vdW-DF-cx run on barium thioaluminate, (100) film, thickness: approx. 8 Å, indexing: ordered cell finished: ionization potential = 6.35 eV